| Compound | Space group | Method | Remark | Relative energy vs. the P6̄2m polymorph [meV atom⁻¹] |
|---|---|---|---|---|
| ScAuSn | #62 | HSEsol | doubtful: it includes the strain energy of another functional's geometry | 16.53 |